Calculated properties

Q: What does MACE-MPA-0 (machine-learned potential) give for LaNi₄Sb₂ (R3̄m)?
A: The formation energy from the elements is -0.43 eV atom⁻¹.

Q: What does HSE06 give for Ga₂InN₄Sc (P4/mmm)?
A: The electronic density of states near the Fermi level (within about 0.2 eV) is 0.015 states/eV per atom.

Q: What does mBJ give for LaSc3O6 (Imm2) (+0.5% biaxial strain in the (010) plane) (remark: doubtful)?
A: The me* is 7.27 m_0.

Task: estimate the PBEsol result for Pb4MnSe4Te (I-4).
Answer: magnetization M 0.50 μ_B/atom

Q: What does r2SCAN give for Ba2Hf13O22 (Cmce)?
A: The electronic density of states near the Fermi level (within about 0.4 eV) is 0.273 states/eV per atom.

Q: What does HSE06 give for FGeH₅Rb₂ (I4mm) (in the Rb₂SiH₅F lattice)?
A: The computed minimum direct band gap is 3.342 eV, the shear modulus (VRH average) is 8.94 GPa, the VRH Young's modulus is 23.17 GPa, the elastic stiffness c11 is 34.44 GPa, the elastic stiffness c12 is 13.40 GPa and the elastic stiffness c13 is 12.64 GPa.

Q: What does HSE06 give for Na2AlH5 (P4/mmm) (+3.6% biaxial strain in the (110) plane)?
A: The onset of the high-absorption region (α ≥ 10/μm) is 5.682 eV, the reflectivity at 589 nm is 6.636 %, the refractive index n (λ = 589 nm) is 1.694, the absorption index k at 589 nm is 0.000, the refractive index n (λ = 193 nm) is 2.239 and the absorption index k at 193 nm is 0.568.

Q: What does TASK give for Ag₂O₃Si (P2₁2₁2₁)?
A: The computed bandgap energy is 1.59 eV.